Simulation summary

| Crystal | System | Functional | Remark | Ionic polarisation (point-charge model, formal valences) [μC/cm2] |
|---|---|---|---|---|
| perovskite (PbTiO3)_8 containing 6 substitutional Zr at Ti positions | one SQS supercell, zero stress, Cc symmetry, apc ≤ bpc ≤ cpc | r²SCAN+rVV10 | not checked against measurements; the cell is polar, so this may be a frozen ferroelectric's response; includes local shifts around the defects | 43.3 |
| (111)-oriented BaTiO3/BaZrO3 perovskite superlattice | alternating slabs of 2 and 2 cation planes, no applied stress, R-3m, pseudocubic basis (a ≤ b ≤ c) | LDA | not checked against measurements; functionals disagree on whether it's polar | 0.0 |
| perovskite (BaZrO3)_8 cell with 1 O missing and Zn occupying 1 of the Zr positions | most stable configuration found, fully relaxed, monoclinic Cm, pseudocubic a ≤ b ≤ c | PBEsol | not checked against measurements; the cell is polar, so this may be a frozen ferroelectric's response; includes local shifts around the defects | 5.7 |
| RP-phase Sr5Ti4O13 co-doped with 1 La at the Sr site and 1 Sc at the Ti site per 2 f.u. | most stable ordering found, fully relaxed to zero stress, space group P1, a ≤ b in the undistorted Ruddlesden-Popper cell | LDA | not checked against measurements; the cell is polar, so this may be a frozen ferroelectric's response; includes local shifts around the defects | 3.4 |
| perovskite BaZrO3 with 1 La for Ba and 1 Li for Ba in 8 formula units | lowest arrangement found, stress-free, space group Pm, pseudocubic axes a ≤ b ≤ c | r²SCAN+rVV10 | not checked against measurements; the cell is polar, so this may be a frozen ferroelectric's response; includes local shifts around the defects | 6.8 |
| (Na, F) co-substituted perovskite BaTiO3 (1 Na on Ba sites and 1 F on O sites per 8 formula units) | most stable configuration found, fully relaxed, monoclinic Cm, pseudocubic a ≤ b ≤ c | LDA | not checked against measurements; functionals give different space groups; the cell is polar, so this may be a frozen ferroelectric's response; includes local shifts around the defects | 16.7 |